Relaxed structures from a DFT study of the reaction N-H* + ZnMe2 → N-ZnMe* + CH4 (first ligand exchange) on β-Si3N4(0001) with 6.0 NH2 and 6.0 NH per nm²

They can include metastable forms, forms that only their symmetry keeps from distorting, and reference structures, such as a clean host or a free molecule. Many lattices were held, and may come from another functional. Learned potentials proposed many of the starting structures, and made any amorphous part.

A slab (2 C, 51 H, 69 N, 45 Si and 1 Zn atoms), relaxed in r2SCAN+rVV10 with the first 60 atoms held:
168
Lattice="13.1581 0 0 -6.5791 11.3953 0 0 0 25" pbc="T T F"
H 10.907 0.976 6
H 6.859 1.361 6
H 1.971 1.461 6
H 4.328 4.775 6
H 0.28 5.159 6
H 8.55 5.26 6
H -2.251 8.573 6
H 6.859 8.958 6
H 1.971 9.058 6
H 4.546 1.866 6.36
H -0.657 2.727 6.36
H 9.268 3.005 6.359
H -2.033 5.664 6.36
H 5.922 6.525 6.36
H 2.69 6.803 6.359
H 4.546 9.463 6.36
H -0.657 10.323 6.36
H -3.89 10.602 6.359
N 8.772 0 7.197
Si 10.487 0.212 7.197
Si 7.731 1.378 7.197
Si 1.52 2.207 7.197
N -0.203 2.392 7.197
N 4.609 2.426 7.197
N 8.752 2.779 7.197
N 2.193 3.798 7.197
Si 3.908 4.011 7.197
Si 1.152 5.177 7.197
Si 8.099 6.006 7.197
N -1.97 6.225 7.197
N 6.376 6.19 7.197
N 2.173 6.577 7.197
N -4.386 7.597 7.197
Si -2.672 7.809 7.197
Si 7.731 8.975 7.197
Si 1.52 9.804 7.197
N -0.203 9.989 7.197
N 4.609 10.023 7.197
N -4.406 10.375 7.197
N 4.386 0 8.649
N 10.985 1.02 8.649
N 1.97 1.372 8.649
N 6.782 1.406 8.649
Si 5.059 1.591 8.649
Si -1.152 2.42 8.649
Si 9.251 3.586 8.649
N -2.193 3.798 8.649
N 4.406 4.818 8.649
N 0.203 5.205 8.649
N 8.549 5.171 8.649
Si -1.52 5.39 8.649
Si 5.427 6.218 8.649
Si 2.672 7.384 8.649
N 4.386 7.597 8.649
N -2.173 8.617 8.649
N 1.97 8.969 8.649
N 6.782 9.003 8.649
Si 5.059 9.188 8.649
Si -1.152 10.017 8.649
Si -3.908 11.183 8.649
Si 10.494 0.2 10.101
Si 7.741 1.387 10.1
Si 1.506 2.21 10.098
N -0.219 2.388 10.096
N 4.613 2.415 10.098
N 8.759 2.792 10.094
N 2.191 3.799 10.124
Si 3.91 4.004 10.102
Si 1.158 5.19 10.102
Si 8.085 6.007 10.102
N -1.962 6.21 10.096
N 6.36 6.191 10.094
N 2.18 6.592 10.095
N -4.387 7.598 10.128
Si -2.665 7.795 10.101
Si 7.737 8.988 10.102
Si 1.507 9.803 10.102
N -0.218 9.988 10.094
N 4.618 10.01 10.094
N -4.399 10.39 10.094
N 2.195 11.393 10.126
Si 5.079 1.583 11.548
N 10.985 1.004 11.554
N 1.961 1.379 11.552
N 6.797 1.405 11.553
Si -1.162 2.404 11.559
Si 9.248 3.604 11.555
N 4.399 4.812 11.551
N 0.218 5.215 11.556
N 8.535 5.176 11.554
Si -1.501 5.384 11.558
Si 5.415 6.209 11.555
Si 2.667 7.399 11.559
N -2.169 8.598 11.554
N 1.949 8.972 11.556
N 6.795 9.022 11.557
Si 5.074 9.188 11.559
Si -1.163 10.001 11.552
Si -3.909 11.198 11.553
N -2.19 11.392 11.646
N -2.19 3.796 11.651
N 4.386 7.601 11.65
N -0.154 2.404 12.944
N 4.588 2.471 12.922
N 8.746 2.732 12.937
N 6.425 6.221 12.933
N -2.01 6.251 12.94
N 2.168 6.527 12.942
N -0.159 10.01 12.937
N 4.561 10.056 12.939
N -4.395 10.319 12.939
Si 10.47 0.232 13.02
Si 7.73 1.365 13.011
Si 1.54 2.23 13.004
Si 3.91 4.036 13.025
Si 1.145 5.161 13.023
Si 8.119 6.008 13.018
Si -2.679 7.819 13.016
Si 7.723 8.958 13.02
Si 1.536 9.801 13.021
N 2.206 3.802 13.161
N -4.384 7.599 13.177
N 2.184 11.391 13.173
H 9.509 2.67 13.615
H -0.496 3.08 13.629
H -2.429 5.619 13.624
H 2.923 6.486 13.628
H 6.087 6.9 13.618
H 4.144 9.421 13.621
H -3.619 10.231 13.6
H -0.536 10.64 13.641
H 4.743 1.943 13.771
H 1.628 0.39 14.38
N 10.878 1.155 14.415
N 4.356 4.911 14.43
N 0.15 5.056 14.425
N 8.689 5.184 14.423
N -2.242 8.728 14.424
N 6.721 8.894 14.422
N 2.098 8.978 14.426
N 6.748 1.349 14.455
N 1.916 1.364 14.491
H 6.042 9.633 14.546
H 11.854 1.348 14.593
H 8.412 4.222 14.558
H 5.323 5.166 14.563
H -0.528 5.786 14.589
H 1.8 8.027 14.587
H -1.254 8.881 14.581
H 2.919 1.336 14.658
H 6.415 2.255 14.766
H 7.228 0.902 15.228
H 10.436 0.834 15.268
H 3.896 4.651 15.294
H 0.633 4.788 15.275
H 8.634 5.713 15.283
H -2.697 8.41 15.271
H 7.207 8.698 15.288
H 2.129 9.517 15.281
H 12.733 0 16.277
Zn 1.159 2.066 16.459
H 2.235 4.453 16.507
H 3.435 3.189 16.778
C -0.246 0.809 16.992
C 2.402 3.487 16.999
H 11.956 1.316 17.17
H 0.037 0.347 17.945
H 2.35 3.677 18.076

A slab (2 C, 51 H, 69 N, 45 Si and 1 Zn atoms), relaxed in r2SCAN+rVV10 with the first 60 atoms held:
168
Lattice="13.1581 0 0 -6.5791 11.3953 0 0 0 25" pbc="T T F"
H 10.907 0.976 6
H 6.859 1.361 6
H 1.971 1.461 6
H 4.328 4.775 6
H 0.28 5.159 6
H 8.55 5.26 6
H -2.251 8.573 6
H 6.859 8.958 6
H 1.971 9.058 6
H 4.546 1.866 6.36
H -0.657 2.727 6.36
H 9.268 3.005 6.359
H -2.033 5.664 6.36
H 5.922 6.525 6.36
H 2.69 6.803 6.359
H 4.546 9.463 6.36
H -0.657 10.323 6.36
H -3.89 10.602 6.359
N 8.772 0 7.197
Si 10.487 0.212 7.197
Si 7.731 1.378 7.197
Si 1.52 2.207 7.197
N -0.203 2.392 7.197
N 4.609 2.426 7.197
N 8.752 2.779 7.197
N 2.193 3.798 7.197
Si 3.908 4.011 7.197
Si 1.152 5.177 7.197
Si 8.099 6.006 7.197
N -1.97 6.225 7.197
N 6.376 6.19 7.197
N 2.173 6.577 7.197
N -4.386 7.597 7.197
Si -2.672 7.809 7.197
Si 7.731 8.975 7.197
Si 1.52 9.804 7.197
N -0.203 9.989 7.197
N 4.609 10.023 7.197
N -4.406 10.375 7.197
N 4.386 0 8.649
N 10.985 1.02 8.649
N 1.97 1.372 8.649
N 6.782 1.406 8.649
Si 5.059 1.591 8.649
Si -1.152 2.42 8.649
Si 9.251 3.586 8.649
N -2.193 3.798 8.649
N 4.406 4.818 8.649
N 0.203 5.205 8.649
N 8.549 5.171 8.649
Si -1.52 5.39 8.649
Si 5.427 6.218 8.649
Si 2.672 7.384 8.649
N 4.386 7.597 8.649
N -2.173 8.617 8.649
N 1.97 8.969 8.649
N 6.782 9.003 8.649
Si 5.059 9.188 8.649
Si -1.152 10.017 8.649
Si -3.908 11.183 8.649
N 8.772 0 10.129
Si 10.492 0.2 10.101
Si 7.738 1.391 10.101
Si 1.505 2.208 10.102
N -0.219 2.391 10.094
N 4.617 2.413 10.094
N 8.759 2.792 10.094
N 2.194 3.798 10.137
Si 3.914 3.999 10.103
Si 1.159 5.189 10.102
Si 8.085 6.006 10.102
N -1.962 6.211 10.095
N 6.359 6.187 10.095
N 2.182 6.59 10.092
N -4.387 7.597 10.131
Si -2.665 7.796 10.102
Si 7.738 8.987 10.101
Si 1.505 9.805 10.101
N -0.219 9.989 10.094
N 4.618 10.01 10.094
N -4.4 10.39 10.094
N 4.385 -0.001 11.646
N 10.99 1.002 11.555
N 1.951 1.377 11.556
N 6.793 1.419 11.555
Si 5.074 1.585 11.554
Si -1.164 2.408 11.553
Si 9.246 3.601 11.556
N -2.193 3.798 11.648
N 4.409 4.799 11.561
N 0.217 5.216 11.552
N 8.532 5.174 11.556
Si -1.502 5.385 11.557
Si 5.416 6.206 11.557
Si 2.669 7.401 11.551
N 4.388 7.597 11.646
N -2.169 8.599 11.556
N 1.953 8.974 11.553
N 6.795 9.016 11.556
Si 5.075 9.184 11.555
Si -1.164 10.004 11.555
Si -3.913 11.198 11.556
N -0.157 2.42 12.934
N 4.554 2.447 12.935
N 8.753 2.723 12.936
N 6.424 6.223 12.938
N -2.013 6.251 12.938
N 2.177 6.522 12.926
N -0.158 10.017 12.936
N 4.561 10.048 12.937
N -4.404 10.317 12.935
Si 10.475 0.226 13.017
Si 7.722 1.361 13.017
Si 1.537 2.204 13.021
Si 3.898 4.023 13.024
Si 1.125 5.179 13.031
Si 8.12 6.006 13.019
Si -2.679 7.821 13.019
Si 7.724 8.956 13.017
Si 1.536 9.804 13.017
N 2.188 3.799 13.22
N -4.384 7.595 13.183
N 2.192 11.394 13.181
H 4.138 1.808 13.613
H 9.511 2.676 13.619
H -0.504 3.098 13.613
H -2.415 5.618 13.631
H 2.921 6.489 13.622
H 6.092 6.914 13.612
H 4.135 9.414 13.615
H -3.643 10.267 13.615
H -0.496 10.696 13.619
N 10.92 1.132 14.42
N 6.72 1.292 14.424
N 2.09 1.355 14.416
N 4.359 4.92 14.425
N 8.68 5.169 14.424
N -2.241 8.727 14.425
N 6.717 8.888 14.423
N 2.097 8.966 14.419
H 1.79 0.398 14.544
H 8.367 4.216 14.55
N 0.215 5.113 14.475
H 5.338 5.159 14.517
H 1.782 8.014 14.549
H 6.045 9.635 14.544
H 11.903 1.327 14.552
H 6.052 2.041 14.554
H -0.492 5.819 14.634
H -1.258 8.927 14.555
H 10.485 0.819 15.279
H 7.215 1.084 15.281
H 2.145 1.861 15.289
H 3.979 4.584 15.301
H 8.611 5.699 15.283
H -2.664 8.392 15.281
H 7.212 8.691 15.283
H 2.047 9.494 15.28
Zn 1.195 4.328 15.79
H 4.343 7.247 16.099
H 2.709 7.029 16.756
H 3.14 3.22 16.993
C 3.767 7.108 17.013
C 2.112 3.496 17.249
H 4.084 6.193 17.516
H 1.596 2.585 17.57
H 3.915 7.957 17.682
H 2.156 4.172 18.107

A slab (2 C, 51 H, 69 N, 45 Si and 1 Zn atoms), relaxed in r2SCAN+rVV10 with the first 60 atoms held:
168
Lattice="13.1581 0 0 -6.5791 11.3953 0 0 0 25" pbc="T T F"
H 10.907 0.976 6
H 6.859 1.361 6
H 1.971 1.461 6
H 4.328 4.775 6
H 0.28 5.159 6
H 8.55 5.26 6
H -2.251 8.573 6
H 6.859 8.958 6
H 1.971 9.058 6
H 4.546 1.866 6.36
H -0.657 2.727 6.36
H 9.269 3.005 6.359
H -2.033 5.664 6.36
H 5.922 6.525 6.36
H 2.689 6.803 6.359
H 4.546 9.463 6.36
H -0.657 10.323 6.36
H -3.89 10.602 6.359
N 8.772 0 7.197
Si 10.487 0.212 7.197
Si 7.731 1.379 7.197
Si 1.52 2.207 7.197
N -0.203 2.392 7.197
N 4.609 2.426 7.197
N 8.752 2.779 7.197
N 2.193 3.798 7.197
Si 3.908 4.011 7.197
Si 1.152 5.177 7.197
Si 8.099 6.006 7.197
N -1.97 6.225 7.197
N 6.376 6.191 7.197
N 2.173 6.577 7.197
N -4.386 7.597 7.197
Si -2.672 7.809 7.197
Si 7.731 8.975 7.197
Si 1.52 9.804 7.197
N -0.203 9.989 7.197
N 4.609 10.023 7.197
N -4.406 10.375 7.197
N 4.386 0 8.649
N 10.985 1.02 8.649
N 1.97 1.372 8.649
N 6.783 1.406 8.649
Si 5.059 1.591 8.649
Si -1.152 2.42 8.649
Si 9.251 3.586 8.649
N -2.193 3.799 8.649
N 4.406 4.818 8.649
N 0.203 5.205 8.649
N 8.549 5.171 8.649
Si -1.52 5.389 8.649
Si 5.427 6.218 8.649
Si 2.672 7.384 8.649
N 4.386 7.597 8.649
N -2.173 8.617 8.649
N 1.97 8.969 8.649
N 6.782 9.003 8.649
Si 5.059 9.188 8.649
Si -1.152 10.017 8.649
Si -3.908 11.183 8.649
N 8.77 0.001 10.125
Si 10.49 0.205 10.101
Si 7.738 1.393 10.102
Si 1.505 2.207 10.102
N -0.22 2.389 10.094
N 4.619 2.411 10.095
N 8.759 2.793 10.093
N 2.193 3.798 10.129
Si 3.914 3.996 10.1
Si 1.159 5.188 10.101
Si 8.087 6.006 10.101
N -1.961 6.212 10.094
N 6.362 6.19 10.093
N 2.18 6.59 10.092
N -4.384 7.596 10.128
Si -2.663 7.797 10.103
Si 7.741 8.985 10.101
Si 1.506 9.807 10.095
N -0.219 9.985 10.097
N 4.615 10.011 10.099
N -4.397 10.389 10.095
Si 2.67 7.398 11.55
N 1.963 8.976 11.545
N 10.974 1.012 11.553
N 1.955 1.376 11.555
N 6.799 1.418 11.556
Si 5.081 1.587 11.558
Si -1.166 2.407 11.555
Si 9.247 3.6 11.556
N -2.193 3.8 11.646
N 4.409 4.801 11.552
N 0.214 5.219 11.553
N 8.53 5.174 11.555
Si -1.505 5.386 11.555
Si 5.417 6.202 11.552
N 4.389 7.594 11.649
N -2.169 8.597 11.559
N 6.798 9.004 11.556
Si 5.079 9.182 11.552
Si -1.161 10 11.562
Si -3.908 11.2 11.555
N -2.188 11.393 11.653
N -0.157 2.417 12.934
N 4.562 2.457 12.933
N 8.753 2.727 12.936
N 6.422 6.212 12.935
N -2.017 6.251 12.937
N 2.18 6.515 12.928
N 4.577 10.067 12.925
N -4.407 10.326 12.937
Si 10.482 0.239 13.028
Si 7.722 1.369 13.028
Si 1.538 2.207 13.02
Si 3.894 4.025 13.015
Si 1.141 5.159 13.015
Si 8.117 6.001 13.02
Si -2.683 7.822 13.025
Si 7.733 8.96 13.015
Si 1.541 9.819 12.997
N -0.153 9.999 12.95
N 8.777 0.001 13.177
N 2.19 3.799 13.179
N 8.768 7.591 13.178
H 4.154 1.823 13.622
H 9.5 2.693 13.632
H -0.499 3.092 13.62
H -2.431 5.615 13.62
H 2.94 6.445 13.607
H 6.048 6.847 13.638
H -3.649 10.277 13.62
H -0.487 10.691 13.625
H 4.721 9.543 13.779
N 10.923 1.122 14.435
N 6.72 1.303 14.413
N 2.106 1.382 14.424
N 4.331 4.934 14.423
N 0.144 5.098 14.422
N 8.675 5.175 14.427
N -2.262 8.727 14.427
H 1.425 8.051 14.467
H 2.915 8.667 14.5
N 1.934 8.935 14.469
N 6.748 8.942 14.451
H 1.819 0.425 14.569
H 11.899 1.35 14.559
H 6.041 2.03 14.579
H 8.367 4.225 14.583
H 5.319 5.09 14.578
H -0.538 5.831 14.561
H -1.296 8.963 14.601
H 6.393 9.837 14.766
H 7.202 8.486 15.234
H 10.511 0.772 15.292
H 7.087 0.906 15.268
H 2.071 1.916 15.283
H 3.879 4.616 15.271
H 0.622 4.862 15.281
H 8.671 5.715 15.282
H -2.736 8.471 15.283
H 4.42 9.937 16.029
H -0.73 10.543 16.003
Zn 1.832 10.085 16.347
C -0.048 10.348 16.836
C 3.73 10.128 16.859
H -0.4 9.432 17.33
H 4.048 11.058 17.343
H 3.902 9.331 17.596
H -0.184 11.159 17.561

A slab (2 C, 51 H, 69 N, 45 Si and 1 Zn atoms), relaxed in r2SCAN+rVV10 with the first 60 atoms held:
168
Lattice="13.1581 0 0 -6.5791 11.3953 0 0 0 25" pbc="T T F"
H 10.907 0.976 6
H 6.859 1.361 6
H 1.971 1.461 6
H 4.328 4.775 6
H 0.28 5.159 6
H 8.55 5.26 6
H -2.251 8.573 6
H 6.859 8.958 6
H 1.971 9.058 6
H 4.546 1.866 6.36
H -0.657 2.727 6.36
H 9.269 3.005 6.359
H -2.033 5.664 6.36
H 5.922 6.525 6.36
H 2.689 6.803 6.359
H 4.546 9.463 6.36
H -0.657 10.323 6.36
H -3.89 10.602 6.359
N 8.772 0 7.197
Si 10.487 0.212 7.197
Si 7.731 1.379 7.197
Si 1.52 2.207 7.197
N -0.203 2.392 7.197
N 4.609 2.426 7.197
N 8.752 2.779 7.197
N 2.193 3.798 7.197
Si 3.908 4.011 7.197
Si 1.152 5.177 7.197
Si 8.099 6.006 7.197
N -1.97 6.225 7.197
N 6.376 6.191 7.197
N 2.173 6.577 7.197
N -4.386 7.597 7.197
Si -2.672 7.809 7.197
Si 7.731 8.975 7.197
Si 1.52 9.804 7.197
N -0.203 9.989 7.197
N 4.609 10.023 7.197
N -4.406 10.375 7.197
N 4.386 0 8.649
N 10.985 1.02 8.649
N 1.97 1.372 8.649
N 6.783 1.406 8.649
Si 5.059 1.591 8.649
Si -1.152 2.42 8.649
Si 9.251 3.586 8.649
N -2.193 3.799 8.649
N 4.406 4.818 8.649
N 0.203 5.205 8.649
N 8.549 5.171 8.649
Si -1.52 5.389 8.649
Si 5.427 6.218 8.649
Si 2.672 7.384 8.649
N 4.386 7.597 8.649
N -2.173 8.617 8.649
N 1.97 8.969 8.649
N 6.782 9.003 8.649
Si 5.059 9.188 8.649
Si -1.152 10.017 8.649
Si -3.908 11.183 8.649
Si 10.491 0.2 10.098
Si 7.735 1.384 10.101
Si 1.506 2.207 10.102
N -0.22 2.391 10.094
N 4.617 2.412 10.094
N 8.761 2.788 10.097
N 2.193 3.798 10.129
Si 3.914 3.998 10.101
Si 1.161 5.189 10.1
Si 8.086 6.011 10.1
N -1.961 6.213 10.093
N 6.361 6.19 10.094
N 2.182 6.592 10.095
N -4.385 7.6 10.126
Si -2.665 7.799 10.101
Si 7.738 8.988 10.101
Si 1.505 9.804 10.102
N -0.22 9.987 10.095
N 4.62 10.012 10.096
N -4.399 10.39 10.094
N 2.194 11.393 10.123
Si 9.248 3.607 11.548
N 10.983 1.009 11.552
N 1.948 1.374 11.556
N 6.792 1.402 11.551
Si 5.075 1.585 11.555
Si -1.164 2.411 11.553
N -2.192 3.803 11.646
N 4.408 4.804 11.553
N 0.217 5.218 11.553
N 8.543 5.185 11.553
Si -1.5 5.388 11.552
Si 5.413 6.208 11.554
Si 2.667 7.404 11.558
N -2.165 8.597 11.556
N 1.953 8.977 11.556
N 6.796 9.012 11.554
Si 5.078 9.187 11.559
Si -1.162 10.005 11.559
Si -3.914 11.196 11.558
N 4.386 7.601 11.651
N -2.196 11.393 11.65
N -0.159 2.43 12.939
N 4.56 2.455 12.933
N 8.723 2.738 12.921
N 6.419 6.21 12.936
N -2.01 6.253 12.936
N 2.17 6.53 12.939
N -0.158 10.008 12.942
N 4.574 10.061 12.943
N -4.41 10.318 12.939
Si 10.458 0.22 13.004
Si 7.708 1.367 13.025
Si 1.54 2.21 13.019
Si 3.896 4.028 13.018
Si 1.147 5.165 13.016
Si 8.111 6.013 13.011
Si -2.677 7.826 13.021
Si 7.722 8.952 13.02
Si 1.538 9.806 13.023
N 8.763 0.01 13.16
N 2.191 3.8 13.176
N -4.378 7.592 13.174
H 4.142 1.823 13.618
H -0.471 3.145 13.6
H -2.367 5.611 13.641
H 2.927 6.483 13.623
H 6.091 6.901 13.615
H 4.158 9.426 13.627
H -3.653 10.276 13.623
H -0.499 10.681 13.63
H 9.097 3.141 13.771
H 12.004 1.225 14.377
N 6.73 1.318 14.432
N 2.099 1.376 14.42
N 4.324 4.935 14.422
N 0.142 5.087 14.424
N -2.246 8.722 14.428
N 6.718 8.844 14.416
N 2.128 8.996 14.423
H 1.798 0.42 14.548
N 11.018 0.98 14.489
N 8.612 5.167 14.455
H 6.025 2.029 14.566
H 5.296 5.175 14.559
H -0.484 5.866 14.582
H 1.832 8.045 14.591
H -1.272 8.938 14.59
H 6.067 9.597 14.592
H 10.534 1.859 14.657
H 7.989 4.43 14.764
H 8.764 5.803 15.229
H 7.185 1.049 15.294
H 2.029 1.897 15.285
H 3.888 4.629 15.282
H 0.645 4.851 15.271
H -2.726 8.473 15.281
H 7.22 8.626 15.268
H 2.135 9.548 15.271
H -6.342 11.095 16.211
H 1.645 11.103 16.449
Zn 4.246 11.388 16.479
H 8.705 1.366 16.802
C 8.959 0.314 16.992
C 6.067 10.87 16.977
H 6.145 9.804 17.219
H 12.935 0.018 17.885
H 8.786 0.132 18.057

A slab (2 C, 51 H, 69 N, 45 Si and 1 Zn atoms), relaxed in r2SCAN+rVV10 with the first 60 atoms held:
168
Lattice="13.1581 0 0 -6.5791 11.3953 0 0 0 25" pbc="T T F"
H 10.907 0.976 6
H 6.859 1.361 6
H 1.971 1.461 6
H 4.328 4.775 6
H 0.28 5.159 6
H 8.55 5.26 6
H -2.251 8.573 6
H 6.859 8.958 6
H 1.971 9.058 6
H 4.546 1.866 6.36
H -0.657 2.727 6.36
H 9.269 3.005 6.359
H -2.033 5.664 6.36
H 5.922 6.525 6.36
H 2.689 6.803 6.359
H 4.546 9.463 6.36
H -0.657 10.323 6.36
H -3.89 10.602 6.359
N 8.772 0 7.197
Si 10.487 0.212 7.197
Si 7.731 1.379 7.197
Si 1.52 2.207 7.197
N -0.203 2.392 7.197
N 4.609 2.426 7.197
N 8.752 2.779 7.197
N 2.193 3.798 7.197
Si 3.908 4.011 7.197
Si 1.152 5.177 7.197
Si 8.099 6.006 7.197
N -1.97 6.225 7.197
N 6.376 6.191 7.197
N 2.173 6.577 7.197
N -4.386 7.597 7.197
Si -2.672 7.809 7.197
Si 7.731 8.975 7.197
Si 1.52 9.804 7.197
N -0.203 9.989 7.197
N 4.609 10.023 7.197
N -4.406 10.375 7.197
N 4.386 0 8.649
N 10.985 1.02 8.649
N 1.97 1.372 8.649
N 6.783 1.406 8.649
Si 5.059 1.591 8.649
Si -1.152 2.42 8.649
Si 9.251 3.586 8.649
N -2.193 3.799 8.649
N 4.406 4.818 8.649
N 0.203 5.205 8.649
N 8.549 5.171 8.649
Si -1.52 5.389 8.649
Si 5.427 6.218 8.649
Si 2.672 7.384 8.649
N 4.386 7.597 8.649
N -2.173 8.617 8.649
N 1.97 8.969 8.649
N 6.782 9.003 8.649
Si 5.059 9.188 8.649
Si -1.152 10.017 8.649
Si -3.908 11.183 8.649
Si 10.493 0.2 10.103
Si 7.739 1.391 10.101
Si 1.504 2.209 10.101
N -0.221 2.391 10.095
N 4.616 2.414 10.09
N 8.763 2.79 10.094
N 2.191 3.801 10.128
Si 3.912 3.998 10.099
Si 1.158 5.191 10.103
Si 8.087 6.007 10.101
N -1.96 6.211 10.095
N 6.361 6.189 10.093
N 2.181 6.593 10.095
N -4.385 7.597 10.129
Si -2.664 7.796 10.101
Si 7.739 8.987 10.101
Si 1.506 9.803 10.103
N -0.218 9.986 10.094
N 4.614 10.007 10.096
N -4.401 10.39 10.092
N 2.192 11.393 10.132
Si 5.074 1.588 11.549
Si -1.173 10.011 11.549
N 4.381 0.004 11.632
N 10.99 0.996 11.56
N 1.949 1.38 11.554
N 6.794 1.426 11.553
Si -1.164 2.405 11.558
Si 9.248 3.602 11.556
N -2.191 3.798 11.647
N 4.412 4.797 11.553
N 0.219 5.231 11.56
N 8.532 5.174 11.554
Si -1.504 5.387 11.558
Si 5.419 6.2 11.554
Si 2.674 7.396 11.556
N 4.391 7.593 11.646
N -2.166 8.599 11.555
N 1.946 8.967 11.569
N 6.797 9.017 11.554
Si 5.079 9.179 11.553
Si -3.916 11.204 11.551
N -0.157 2.424 12.936
N 4.555 2.444 12.929
N 8.756 2.727 12.938
N 6.423 6.215 12.935
N -2.02 6.252 12.938
N 4.544 10.041 12.93
N -0.175 10.053 12.934
N -4.405 10.328 12.929
Si 10.472 0.227 13.029
Si 7.717 1.374 13.021
Si 1.536 2.211 13.019
Si 3.9 4.015 13.016
Si 1.148 5.163 13.022
Si 8.118 6.005 13.018
N 2.204 6.519 12.951
Si -2.687 7.825 13.017
Si 7.729 8.966 13.018
Si 1.516 9.83 13.009
N 8.766 0.007 13.174
N 2.194 3.801 13.177
N 8.769 7.596 13.174
H 4.136 1.81 13.612
H 9.509 2.683 13.625
H -0.499 3.099 13.622
H -2.445 5.619 13.618
H 3.003 6.39 13.58
H 6.081 6.895 13.616
H -3.654 10.289 13.62
H -0.498 10.774 13.583
H 4.31 9.407 13.689
H 1.845 7.935 14.289
N 10.932 1.109 14.43
N 6.702 1.297 14.412
N 2.101 1.38 14.422
N 4.339 4.92 14.41
N 0.145 5.103 14.423
N 8.682 5.178 14.425
N -2.256 8.74 14.416
N 6.743 8.908 14.423
H 11.91 1.333 14.546
H 6.027 2.039 14.536
H -0.538 5.838 14.545
N 1.871 8.939 14.498
H -1.289 9.005 14.527
H 1.785 0.43 14.567
H 8.371 4.227 14.568
H 5.309 5.15 14.568
H 6.125 9.674 14.646
H 1.071 9.12 15.104
H 10.501 0.815 15.298
H 7.169 1.069 15.281
H 2.064 1.918 15.278
H 3.859 4.699 15.271
H 0.629 4.897 15.287
H 8.629 5.715 15.281
H -2.672 8.434 15.285
H 7.16 8.52 15.257
H 4.636 7.389 15.448
H 8.738 0.321 16.105
Zn 3.239 9.389 16.271
C 4.356 7.803 16.42
H 3.783 7.03 16.949
C 2.405 11.034 16.924
H 5.271 7.973 16.997
H 1.46 10.791 17.429
H 9.592 0.189 17.649
